Simulation summary

At the DFT (PBEsol) level, K3RbSeTe4 [Imm2, #44] (-1.5% (001) biaxial strain) shows a volume of 40 Å³/atom. According to DFT (PBEsol), BaNi2AsSb [I4mm] (+4.5% uniaxial strain along [001]) has a volume of 21 Å³/atom. At the DFT-LDA level, MnGeSSe [Pm, #6] (remark: doubtful) shows a volume of 19 Å³/atom. According to PET-OMAD-S (machine-learned potential), CdPbBi2 [P-4m2, #115] (at 2 gigapascals) has a volume of 37 Å³/atom.